Calculated properties

In<sub>3</sub>Al<sub>3</sub>As<sub>5</sub>Sb (space group Cm, no. 8) by r2SCAN => mean distance from As to its 4 nearest neighbours 2.561 Å
Hg<sub>2</sub>Sn<sub>2</sub>Bi<sub>3</sub>As (space group C2, no. 5) by r2SCAN => mean distance from As to its 4 nearest neighbours 2.659 Å, mean distance from Bi to its 4 nearest neighbours 2.976 Å